Calculations on the etch step (*O)SiF(CH3)2 + HF(g) → *OH + SiF2(CH3)2(g) (HF breaking the last Si-O back bond) on OH-terminated SiO$_{2}$(101) (α-cristobalite, single silanols, 4.9 OH nm⁻²) (simulation cell of 1.63 nm²) with r²SCAN+rVV10 yield a Si-F distance at the transition state (a bond that the reaction forms) of 1.92 Å, a O-H distance at the transition state (a bond that the reaction forms) of 1.11 Å, a scissile F–H bond length in the transition structure of 1.27 Å, a scissile Si–O bond length in the transition structure of 1.79 Å and a lower limit on the imaginary-mode frequency ν$_{i}$ at the saddle point of 535 cm⁻¹.